BaGaGeH (P3m1) by r2SCAN with spin–orbit coupling (remark: The undoped crystal's own electrons and holes change the coefficient by 10 μV/K or more up to 10¹⁸ per cm³ at 600 K and up to 10¹⁹ at 900 K, and the second set's often at heavier doping and lower temperature too. Those values, of which some even have their sign reversed, hang on the gap, and on giving electrons and holes the same relaxation time. r2SCAN usually makes a gap too narrow. HSE06 gives these bands a gap of 0.81 eV) → undoped thermopower S at 300 K with relaxation time inversely proportional to the DOS -851 μV/K, undoped thermopower S at 600 K with relaxation time inversely proportional to the DOS -432 μV/K, undoped thermopower S at 900 K with relaxation time inversely proportional to the DOS -294 μV/K
Au3SnP7 (P21/m) by HSE06 with spin–orbit coupling → undoped thermopower S at 300 K with relaxation time inversely proportional to the DOS -347 μV/K, undoped thermopower S at 600 K with relaxation time inversely proportional to the DOS -260 μV/K, undoped thermopower S at 900 K with relaxation time inversely proportional to the DOS -180 μV/K
RuNiTi2Sb2 (I-42d) by r2SCAN with spin–orbit coupling (remark: The undoped crystal's own electrons and holes change the coefficient by 10 μV/K or more up to 10¹⁹ per cm³ at 600 K and up to 10²⁰ at 900 K, and the second set's often at heavier doping and lower temperature too. Those values, of which some even have their sign reversed, hang on the gap, and on giving electrons and holes the same relaxation time. HSE06 gives these bands a gap of 0.75 eV) → undoped thermopower S at 300 K with relaxation time inversely proportional to the DOS 375 μV/K, undoped thermopower S at 600 K with relaxation time inversely proportional to the DOS 82 μV/K, undoped thermopower S at 900 K with relaxation time inversely proportional to the DOS -32 μV/K
TiP2S6 (Fdd2) by r2SCAN with spin–orbit coupling → undoped thermopower S at 900 K with relaxation time inversely proportional to the DOS 759 μV/K